First-principles data

PBEsol (partly with r²SCAN force constants) + T-matrix and Boltzmann transport predicts that substitutional gallium on the zinc site in ZnTe (net charge +1 per defect, number density 1 x 10^20/cm^3, scattering by free charge carriers excluded) (remark: the same calculation in r2SCAN missed its lab check on dopants that give free carriers; the defect's scattering is probably a little low) has a reduction of the lattice thermal conductivity at 300 K of 5.3 % and an added thermal resistivity at 300 K of 2.6 m K/kW.
DFT (r2SCAN) gives a boron vacancy in cubic BN in #216 (net magnetization 1 μB (q = -2), 0 μB (q = -3)) (remark: such values missed their lab check) a relaxation energy (charge -2, from the geometry of charge -3) of 0.34 eV, a Huang Rhys factor (charge -2, from the geometry of charge -3) of 2.8, an effective phonon energy (charge -2, along the -2/-3 configuration coordinate) of 99 meV, a relaxation energy (charge -3, from the geometry of charge -2) of 0.49 eV, a Huang Rhys factor (charge -3, from the geometry of charge -2) of 3.8 and an effective phonon energy (charge -3, along the -2/-3 configuration coordinate) of 119 meV.
DD-r²SCAN predicts that substitutional bismuth on the hafnium site in hafnon (HfSiO4) (net magnetization 0 μB (q = +1), 1 μB (q = 0)) (remark: such barriers missed their lab check, and real ones can be far lower) has a classical capture barrier from the configuration-coordinate curves (hole capture at charge 0) of 0.63 eV and a Marcus capture barrier (hole capture at charge 0) of 0.44 eV.
PBEsol on HSE06 geometries gives substitutional calcium on the aluminum site in AlN (charge 0, spin 1/2, about Cs symmetry, nucleus: Al with 4 N at 1.88 to 1.90 Å, 3.28 Å from the atom with the most spin, mean of 2 alike) a quadrupole coupling eQVzz/h of ²⁷Al of 2.40 MHz and a net spin on the atom (in its Voronoi cell) of -0.001 electrons.